DFT results

Within r2SCAN, the (150) surface of SrSn4 (Cmcm) is found to have a specific surface energy of 0.40 J/m2.